Simulation summary

Task: estimate the r2SCAN meta-GGA result for Li₂MgPd₂In₂ (space group R3̄m).
Answer: DOS at the Fermi level 0.28 per eV per atom

Q: What does r2SCAN+rVV10 give for Na₃PaU₂Se₆ (space group C2/m)?
A: The volume is 25.9 Å³/atom.

Task: estimate the r2SCAN meta-GGA result for LaMgRh (space group Pnma).
Answer: intensity reflection coefficient at 450 nm 55 %, intensity reflection coefficient at 550 nm 56 %, intensity reflection coefficient at 633 nm 51 % and intensity reflection coefficient at 650 nm 51 %

Task: estimate the r2SCAN meta-GGA result for LiCuNb₂O₆ (space group R3).
Answer: E_f -2.44 eV/atom

Task: estimate the r2SCAN meta-GGA result for SrLa₂YFe (space group P4/mmm).
Answer: volume 35.4 Å³/atom

Q: What does r2SCAN meta-GGA give for La₄InGe₂ (space group I4̄2d)?
A: The volume is 30.8 Å³/atom.

Task: estimate the r2SCAN meta-GGA result for zinc-blende Ge₀.₅Si₀.₅.
Answer: elastic tensor component C11 149 GPa, elastic tensor component C12 52.1 GPa and elastic tensor component C44 76.9 GPa

Task: estimate the r2SCAN meta-GGA result for BaIn₃Sn₂ (space group C2/m).
Answer: intensity reflection coefficient at 450 nm 62 %, intensity reflection coefficient at 550 nm 63 %, intensity reflection coefficient at 633 nm 63 % and intensity reflection coefficient at 650 nm 63 %